At the GFN1-xTB (tight binding) level, GaAlP2 (I-42d) (+3% biaxial strain in the (001) plane) shows a strain energy of 11.94 meV/atom and an average in-plane stress (σ_xx + σ_yy)/2 (tensile > 0) of 2.808 GPa.
At the r2SCAN level, HRbS (Cmcm, orthorhombic) (+2% biaxial strain in the (001) plane, other dimensions held) shows a strain energy of 1.846 meV/atom and an average in-plane stress (σ_xx + σ_yy)/2 (tensile > 0) of 0.545 GPa.
According to MACE-MPA-0+D3(BJ) (machine-learned potential), HfS3 (P2_1/m, monoclinic) (-4.5% uniaxial strain along [010]) (remark: doubtful) has a strain energy of 17.95 meV/atom and a uniaxial stress σ (positive in tension) of -6.905 GPa.
At the LDA level, S2Sc2Se (Immm, orthorhombic) (+1% uniaxial strain along [001]) shows a strain energy of 0.395 meV/atom and a uniaxial stress σ (positive in tension) of 0.677 GPa.
At the r2SCAN+SOC level, As2AuIn3Te2 (P-4m2, tetragonal) (+2.25% shear strain between [110] and [001]) shows a strain energy of 1.352 meV/atom and a shear component of the stress tensor of 0.626 GPa.
According to PBEsol, Ba2Zn2AsSbF2 (P4mm) (-1% uniaxial strain along [100]) has a strain energy of 0.321 meV/atom and a uniaxial stress σ (positive in tension) of -0.641 GPa.
According to AM05, GeN4SiZn2 (I-42m, tetragonal) (-1% uniaxial strain along [001]) has a strain energy of 0.696 meV/atom and a uniaxial stress σ (positive in tension) of -2.051 GPa.
According to r2SCAN, BeTe (F-43m) (+1.5% shear strain between [110] and [001]) has a strain energy of 0.829 meV/atom and a shear component of the stress tensor of 0.779 GPa.
According to Stillinger-Weber (force field), ordered ZnS0.5Se0.5 (P3m1, trigonal) (+2.25% uniaxial strain along [0001], other dimensions held) has a strain energy of 5.054 meV/atom and a uniaxial stress σ (positive in tension) of 3.300 GPa.
According to PBEsol, Cl2I4Rb2Zr (C2/m, monoclinic) (+0.5% biaxial strain in the (001) plane) has a strain energy of 0.163 meV/atom and an average in-plane stress (σ_xx + σ_yy)/2 (tensile > 0) of 0.140 GPa.
According to MACE-MPA-0 (machine-learned potential), In2BNP2 (Cm) (-2.25% uniaxial strain along [001]) has a strain energy of 1.240 meV/atom and a uniaxial stress σ (positive in tension) of -0.984 GPa.
At the r2SCAN+D4 level, Cd2Hg2S5Zn (R3m, rhombohedral) (+0.75% biaxial strain in the (0001) plane) shows a strain energy of 0.803 meV/atom and an average in-plane stress (σ_xx + σ_yy)/2 (tensile > 0) of 0.709 GPa.
At the PBEsol level, Ge3PbSi3Sn (Pm, monoclinic) (-0.8% biaxial strain in the (001) plane) shows a strain energy of 1.361 meV/atom and an average in-plane stress (σ_xx + σ_yy)/2 (tensile > 0) of -1.123 GPa.
According to WC, half-Heusler PtSnZr (-1.5% uniaxial strain along [001]) has a strain energy of 2.519 meV/atom and a uniaxial stress σ (positive in tension) of -2.408 GPa.
According to r2SCAN, AgCdCuS3SeSn (P1, triclinic) (+3% biaxial strain in the (010) plane) has a strain energy of 9.099 meV/atom and an average in-plane stress (σ_xx + σ_yy)/2 (tensile > 0) of 2.054 GPa.
At the PBEsol level, BIn2P3 (I-4m2, tetragonal) (-3.6% biaxial strain in the (001) plane) shows a strain energy of 22.72 meV/atom and an average in-plane stress (σ_xx + σ_yy)/2 (tensile > 0) of -5.236 GPa.